Computed values

Crystal, System, Theory, Remark, Energy change on moving the solute from its most stable bulk Rh site to the most stable segregation site (negative if bound) [eV]
Ta at the symmetric Σ9 (114)[1-10] tilt GB in Rh (fcc), 0.82 solute atoms per nm², GGA-PBEsol, the same calculation in r2SCAN missed its lab check, -0.48